monoclinic ordered Hf$_{0.5}$Zr$_{0.5}$O$_{2}$ (Pc), point defect Y$_{Hf}$, total magnetization (μB): 1 for q = 0, 0 for q = -1 / HISS (remark: the same atoms are lower as another defect; such values missed their lab check) / classical (Franck-Condon) emission energy for radiative electron capture at charge 0 3.99 eV
monoclinic HfO$_{2}$ (P2$_{1}$/c), point defect C$_{i}$, spin magnetic moments of 1 and 0 μB in charge states -3 and -4, respectively, metastable in charge state -4 / DD-r2SCAN (remark: one charge is never the lowest (negative U); the same atoms are lower as another defect; such values missed their lab check) / classical (Franck-Condon) emission energy for radiative electron capture at charge -3 0.23 eV / vertical optical ionization energy, electron to the conduction band, initial charge state -4 3.18 eV
α-GaN, point defect Ti$_{Ga}$, total magnetization (μB): 0 for q = +1, 1 for q = 0 / HISS (remark: such values missed their lab check) / classical (Franck-Condon) emission energy for radiative electron capture at charge +1 0.29 eV / vertical optical ionization energy, electron to the conduction band, initial charge state 0 1.92 eV / vertical emission energy for radiative hole capture at charge state 0 2.14 eV / vertical photoionization energy for hole emission from charge state +1 3.77 eV
beta-Ga$_{2}$O$_{3}$, point defect C$_{O}$, oxygen site having 3 gallium neighbours, mean distance 1.91 Å, excess of spin-up over spin-down worth 0 μB at charge +2 and 1 μB at charge +1, charge +1 relaxed to a metastable form / HISS (remark: one charge is never the lowest (negative U); the host also self-traps holes; such values missed their lab check) / vertical emission energy for radiative hole capture at charge state +1 1.97 eV / vertical photoionization energy for hole emission from charge state +2 4.86 eV
monoclinic InGaZnO$_{4}$ (P2/m), point defect N$_{O}$, ordered-cation model, O site with local environment Ga×2, Zn×2, mean 1.99 Å, N↑ − N↓ equivalent to 2 μB at q = +3 and 1 μB at q = +2 / HSE06 (remark: one charge is never the lowest (negative U); the spin is unsure; an unsure charge correction; such energies were too low in their lab check) / classical (Franck-Condon) emission energy for radiative electron capture at charge +3 0.37 eV / vertical photoionization energy for hole emission from charge state +3 2.65 eV
low quartz (SiO$_{2}$), point defect Fe$_{i}$, total magnetization (μB): 4 for q = +2, 3 for q = +1 / HSE06 (remark: such energies were too low in their lab check) / classical (Franck-Condon) emission energy for radiative electron capture at charge +2 2.90 eV / vertical optical ionization energy, electron to the conduction band, initial charge state +1 5.15 eV / vertical emission energy for radiative hole capture at charge state +1 2.67 eV / vertical photoionization energy for hole emission from charge state +2 4.93 eV
diamond cubic Si (Fd-3m), Se on Si's site, net spin 1 μB at charge +1 and 0 μB at charge 0 / DD-r2SCAN (remark: such values missed their lab check) / classical (Franck-Condon) emission energy for radiative electron capture at charge +1 0.27 eV / vertical optical ionization energy, electron to the conduction band, initial charge state 0 0.31 eV / vertical emission energy for radiative hole capture at charge state 0 0.84 eV / vertical photoionization energy for hole emission from charge state +1 0.88 eV
cubic diamond (C), (Ge$_{C}$–V$_{C}$) defect complex, total magnetization (μB): 2 for q = 0, 1 for q = -1 / HSE06 (remark: such energies were too low in their lab check) / classical (Franck-Condon) emission energy for radiative electron capture at charge 0 3.31 eV / vertical optical ionization energy, electron to the conduction band, initial charge state -1 3.43 eV / vertical emission energy for radiative hole capture at charge state -1 1.87 eV / vertical photoionization energy for hole emission from charge state 0 1.99 eV
hexagonal La$_{2}$O$_{3}$, point defect Mn$_{La}$, spin magnetic moments of 3 and 4 μB in charge states +1 and 0, respectively, metastable in charge state 0 / DD-r2SCAN (remark: one charge is never the lowest (negative U); such values missed their lab check) / classical (Franck-Condon) emission energy for radiative electron capture at charge +1 2.35 eV / vertical optical ionization energy, electron to the conduction band, initial charge state 0 5.53 eV
alpha-Al$_{2}$O$_{3}$, point defect Pd$_{Al}$, total magnetization (μB): 1 for q = -2, 0 for q = -3 / HISS (remark: such values missed their lab check) / classical (Franck-Condon) emission energy for radiative electron capture at charge -2 0.09 eV / vertical optical ionization energy, electron to the conduction band, initial charge state -3 3.45 eV / vertical emission energy for radiative hole capture at charge state -3 5.99 eV / vertical photoionization energy for hole emission from charge state -2 9.35 eV
diamond-cubic Ge (Fd-3m), Mn on Ge's site, net spin 3 μB at charge 0 and 4 μB at charge -1 / DD-r2SCAN (remark: may be a broken-symmetry spin state; depends on the cell's size; such values missed their lab check) / classical (Franck-Condon) emission energy for radiative electron capture at charge 0 0.44 eV / vertical optical ionization energy, electron to the conduction band, initial charge state -1 0.52 eV / vertical emission energy for radiative hole capture at charge state -1 0.19 eV / vertical photoionization energy for hole emission from charge state 0 0.26 eV
monoclinic ZrO$_{2}$ (P2$_{1}$/c), point defect W$_{Zr}$, total magnetization (μB): 2 for q = 0, 3 for q = -1 / r2SCAN (remark: the host also self-traps holes; such energies were too low in their lab check) / vertical emission energy for radiative hole capture at charge state -1 2.92 eV